Relaxed structures from a DFT study of atomic H adsorbed on Si-terminated Mo3Si(110) precovered with 8.9 Si per nm²

They can include metastable forms and reference structures, such as a clean host or a free molecule. Learned potentials proposed many of the starting structures, and made any amorphous part.

A slab (HMo48Si36), relaxed in rev-vdW-DF2 with the first 32 atoms held:
85
Lattice="11.9807 0 0 -3.9936 11.2955 0 0 0 22.5" pbc="T T F"
Si 5.99 0 6
Si 9.984 1.412 6
Si 1.997 2.824 6
Si 5.99 4.236 6
Si -1.997 5.648 6
Si 1.997 7.06 6
Si 5.99 8.472 6
Si -1.997 9.884 6
Mo 0.499 0.706 6.865
Mo 3.494 0.706 6.865
Mo -0.499 3.53 6.865
Mo 8.486 3.53 6.865
Mo 4.493 6.354 6.865
Mo 7.488 6.354 6.865
Mo 0.499 9.178 6.865
Mo 3.494 9.178 6.865
Mo 7.987 0.706 7.729
Mo 5.99 2.118 7.729
Mo 3.994 3.53 7.729
Mo 1.997 4.942 7.729
Mo 0 6.354 7.729
Mo -1.997 7.766 7.729
Mo 7.987 9.178 7.729
Mo 5.99 10.589 7.729
Mo 1.498 2.118 8.594
Mo 10.483 2.118 8.594
Mo 6.489 4.942 8.594
Mo 9.485 4.942 8.594
Mo 2.496 7.766 8.594
Mo 5.491 7.766 8.594
Mo -1.498 10.589 8.594
Mo 1.498 10.589 8.594
Si 0.003 0 9.437
Si 4.001 1.405 9.438
Si -0.011 4.237 9.45
Si 3.992 5.654 9.439
Si 7.979 7.059 9.443
Si -0.002 8.477 9.429
Si 3.991 9.879 9.439
Si 8.002 2.826 9.455
Mo 9.457 0.662 10.324
Mo 6.538 0.753 10.315
Mo 5.483 3.468 10.297
Mo 2.52 3.587 10.286
Mo 1.455 6.31 10.314
Mo -1.479 6.394 10.318
Mo -2.542 9.139 10.313
Mo 6.521 9.223 10.32
Mo 2.018 0.736 11.125
Mo 0.009 2.12 11.137
Mo 5.969 6.326 11.131
Mo 3.993 7.753 11.149
Mo -0.004 10.6 11.14
Mo 9.987 3.535 11.172
Mo 7.983 4.94 11.151
Mo 1.993 9.168 11.158
Mo 4.46 2.058 12.072
Mo 0.357 4.888 12.13
Mo 3.509 5.016 12.067
Mo 8.419 7.644 12.113
Mo -0.427 7.902 12.071
Mo 4.41 10.432 12.11
Mo 7.556 10.731 12.117
Mo 7.647 2.164 12.179
Si 6.036 0.122 12.726
Si 2.08 2.96 12.731
Si 5.892 4.11 12.745
Si 10.025 1.377 12.782
Si -1.986 5.721 12.798
Si 1.911 6.929 12.776
Si 6.09 8.566 12.78
Si -2.082 9.795 12.764
Si 3.343 0.426 13.649
Si 0.91 0.938 13.636
Si 7.105 6.124 13.631
Si 4.669 6.613 13.647
Si 0.728 9.543 13.643
Si -0.412 3.074 13.699
Si 8.421 4.006 13.708
Si 3.236 8.796 13.659
Si 8.098 0.63 14.171
Si -0.057 6.384 14.293
Si -2.083 7.801 14.289
Si 6.177 10.623 14.285
H 7.5 0.577 15.542

A slab (HMo48Si36), relaxed in rev-vdW-DF2 with the first 32 atoms held:
85
Lattice="11.9807 0 0 -3.9936 11.2955 0 0 0 22.5" pbc="T T F"
Si 5.99 0 6
Si 9.984 1.412 6
Si 1.997 2.824 6
Si 5.99 4.236 6
Si -1.997 5.648 6
Si 1.997 7.06 6
Si 5.99 8.472 6
Si -1.997 9.884 6
Mo 0.499 0.706 6.865
Mo 3.494 0.706 6.865
Mo -0.499 3.53 6.865
Mo 8.486 3.53 6.865
Mo 4.493 6.354 6.865
Mo 7.488 6.354 6.865
Mo 0.499 9.178 6.865
Mo 3.494 9.178 6.865
Mo 7.987 0.706 7.729
Mo 5.99 2.118 7.729
Mo 3.994 3.53 7.729
Mo 1.997 4.942 7.729
Mo 0 6.354 7.729
Mo -1.997 7.766 7.729
Mo 7.987 9.178 7.729
Mo 5.99 10.589 7.729
Mo 1.498 2.118 8.594
Mo 10.483 2.118 8.594
Mo 6.489 4.942 8.594
Mo 9.485 4.942 8.594
Mo 2.496 7.766 8.594
Mo 5.491 7.766 8.594
Mo -1.498 10.589 8.594
Mo 1.498 10.589 8.594
Si 0.008 -0.001 9.444
Si 3.998 1.404 9.446
Si 3.989 5.656 9.438
Si 7.981 7.059 9.437
Si -0.001 8.483 9.435
Si 3.994 9.878 9.431
Si 7.998 2.826 9.453
Si -0.008 4.238 9.454
Mo 9.463 0.664 10.318
Mo 6.528 0.754 10.313
Mo 5.467 3.47 10.294
Mo 2.526 3.58 10.289
Mo 1.456 6.317 10.314
Mo -1.471 6.401 10.315
Mo -2.533 9.139 10.307
Mo 6.532 9.221 10.318
Mo 2.019 0.738 11.141
Mo 0.001 2.115 11.14
Mo 7.982 4.944 11.142
Mo 5.965 6.323 11.126
Mo 3.994 7.759 11.146
Mo 9.987 3.531 11.173
Mo 1.994 9.176 11.159
Mo -0.001 10.607 11.161
Mo 4.474 2.025 12.11
Mo 7.636 2.174 12.123
Mo 0.358 4.894 12.126
Mo 3.5 5.026 12.062
Mo 8.413 7.63 12.095
Mo -0.42 7.908 12.087
Mo 4.44 10.441 12.072
Mo 7.556 10.725 12.123
Si 2.052 2.99 12.729
Si 5.896 4.1 12.733
Si 6.122 0.098 12.758
Si 9.967 1.339 12.793
Si -1.981 5.726 12.785
Si 1.916 6.943 12.777
Si 6.085 8.55 12.773
Si -2.139 9.731 12.76
Si 3.253 0.338 13.649
Si 7.115 6.107 13.634
Si 4.686 6.597 13.644
Si 0.891 0.969 13.654
Si -0.485 3.084 13.683
Si 8.447 3.991 13.678
Si 3.249 8.819 13.658
Si 0.721 9.579 13.661
H 4.245 1.687 13.951
Si 8.049 0.692 14.299
Si -0.061 6.375 14.297
Si -2.106 7.769 14.302
Si 6.075 10.551 14.289
